DFT results

## monoclinic NiNb₂Sb in P2₁/m
SG4 results
volume: 16.9 Å³/atom

## cubic AsF₃ in Fm3̄m
GW (G0W0@PBE) results
calculated band gap: 3.19 eV

## monoclinic ordered In₀.₆Al₀.₄As₀.₄Sb₀.₆ in Cm
GGA-PBEsol results
volume: 29.7 Å³/atom

## orthorhombic MnO₂ in Pnnm, +1.5% (001) biaxial strain
DFT-LDA results
net magnetic moment: 0.00 μB/atom

## tetragonal CoRh₄Zr₅ in P4/mmm
SevenNet-l3i5 (machine-learned potential) results
volume: 17.7 Å³/atom

## cubic NbKO₃ in Pm3̄m, [001] axis strained uniaxially by +1%
HSE results
onset of strong absorption (10 per μm): 3.700 eV
reflectance at 589 nm: 15.16 %
refractive index at 589 nm: 2.275
extinction coefficient at 589 nm: 0.000
refractive index at 193 nm: 2.140
experimental value: unstrained NbKO3 (Amm2): refractive index = 2.33 (at 633 nm)

## orthorhombic PbBrCl in Cmmm, constrained to the CaBrCl lattice
GGA-PBEsol results
hole mass (harmonic mean over directions): 0.782 m_e

## LaOsAl4 in Pmma, -1.2% biaxial strain in the (010) plane
GGA-PBEsol results
remark: doubtful
energy relative to the unstrained cell: 3.120 meV/atom

## tetragonal AlFe₂Cr in P4/mmm
RPA@PBEsol results
remark: doubtful: it includes the strain energy of another functional's geometry
formation energy: -0.08 eV/atom

## hexagonal CuK₂ in P6/mmm
r²SCAN results
density of states within about 0.2 eV of the Fermi level: 0.393 states/eV per atom
mean Fermi velocity: 6.408 10⁵ m/s
elastic constant C11: 10.51 GPa
elastic constant C12: 16.81 GPa
elastic constant C13: 1.67 GPa
elastic constant C33: 21.77 GPa

## Pb7HgSe7Te in P3m1
HSE results
remark: doubtful: it includes the strain energy of another functional's geometry
formation energy: -0.42 eV/atom

## trigonal V₆O in P3̄1m, constrained to the Ti₆O lattice
PBEsol+DMFT results
largest lasting moment of a d shell in the paramagnet: 0.863 μB
largest instantaneous moment of a d shell: 2.190 μB
mass enhancement of the quasiparticles: 1.926